Ge(111):H with one H on every top-layer Ge atom, plus 3.2 adsorbed H per nm², removal of one surface atom as GeH4(g), 1.25 nm² slab cell by RPBE//r2SCAN+rVV10 (remark: not checked against measurements; a rebuilt layer, which a real surface needn't reach; an upper bound) → removal energy (at the easiest site found, with any ligands taken from the surface) 0.65 eV
rearranged form of amorphous Si3N4 with F and NH, after adsorbing 3.4 HF per nm², removal of one surface atom as NH3(g), 1.16 nm² cell by RPBE//r2SCAN+rVV10 (remark: not checked against measurements; a rebuilt layer, which a real surface needn't reach; an upper bound; one patch of a glass that a learned potential made) → removal energy (at the easiest site found, with any ligands taken from the surface) 0.34 eV
4H-SiC(0001), with one H on each top Si atom, after replacing 6.1 H per nm² by Cl, removal of one surface atom as SiCl(g), 0.98 nm² cell by HSE06//r2SCAN+rVV10 (remark: not checked against measurements; an upper bound; on the hexagonally stacked one of this polytype's two terraces) → removal energy (at the easiest site found, with any ligands taken from the surface) 9.01 eV
rearranged form of fluorinated α-Al2O3(1-102), with terminal F and bridging F, after adsorbing 3.3 HF per nm², removal of one surface atom as AlF3(g), 1.22 nm² slab cell by r2SCAN+rVV10 (remark: not checked against measurements; a rebuilt layer, which a real surface needn't reach; an upper bound) → removal energy (at the easiest site found, with any ligands taken from the surface) 2.91 eV
diamond(111), with one H on each top C atom, after adsorbing 4.6 H per nm², removal of one surface atom as CH4(g), 0.88 nm² slab cell by r2SCAN+rVV10 (remark: not checked against measurements; a rebuilt layer, which a real surface needn't reach; an upper bound) → removal energy (at the easiest site found, with any ligands taken from the surface) 2.85 eV
niobium (110) surface, bare before adsorption, with 9.8 × 10¹⁴ Br atoms/cm² adsorbed, removal of one surface atom as NbBr3(g), 0.92 nm² slab cell by rev-vdW-DF2//r2SCAN+rVV10 (remark: not checked against measurements; an upper bound) → removal energy (at the easiest site found, with any ligands taken from the surface) 4.34 eV
hydroxylated, reconstructed SrO-terminated (001) surface of tetragonal SrTiO3, with OH bridging two Sr and lattice OH, after replacing 1.7 OH per nm² by F, removal of one surface atom as SrF2(g), 1.21 nm² slab cell by r2SCAN+rVV10 (remark: not checked against measurements; an upper bound) → removal energy (at the easiest site found, with any ligands taken from the surface) 4.82 eV
Br/Si(111), coverage 15.6 Br nm⁻², adsorbed on the clean 2×2 adatom/rest-atom reconstruction, removal of one surface atom as SiBr3(g), 1.53 nm² slab cell by rev-vdW-DF2//r2SCAN+rVV10 (remark: not checked against measurements; a rebuilt layer, which a real surface needn't reach; an upper bound) → removal energy (at the easiest site found, with any ligands taken from the surface) 1.92 eV
Si0.5Ge0.5(100)-(2×1), with one Cl on each dimer atom, after adsorbing 13.1 O per nm², removal of one surface atom as SiO(g), 1.23 nm² cell by rev-vdW-DF2//r2SCAN+rVV10 (remark: not checked against measurements; a rebuilt layer, which a real surface needn't reach; an upper bound; one random arrangement of the alloy) → removal energy (at the easiest site found, with any ligands taken from the surface) 5.01 eV
molybdenum (211) surface, bare before adsorption, with 8.3 × 10¹⁴ S atoms/cm² adsorbed, removal of one surface atom as Mo(g), 0.97 nm² slab cell by rev-vdW-DF2//r2SCAN+rVV10 (remark: not checked against measurements; a rebuilt layer, which a real surface needn't reach; an upper bound; r2SCAN+rVV10's magnetism here may be an artefact) → removal energy (at the easiest site found, with any ligands taken from the surface) 7.32 eV
silver (111) surface, bare before adsorption, with 3.5 × 10¹⁴ O atoms/cm² adsorbed, removal of one surface atom as AgO(g), 0.86 nm² slab cell by RPBE//r2SCAN+rVV10 (remark: not checked against measurements; an upper bound) → removal energy (at the easiest site found, with any ligands taken from the surface) 2.88 eV
GaAs(110) slab, initially bare, with Br surface coverage of 4.4 atoms per square nanometre, removal of one surface atom as GaBr(g), 1.35 nm² slab cell by rev-vdW-DF2//r2SCAN+rVV10 (remark: not checked against measurements; a rebuilt layer, which a real surface needn't reach; an upper bound) → removal energy (at the easiest site found, with any ligands taken from the surface) 2.54 eV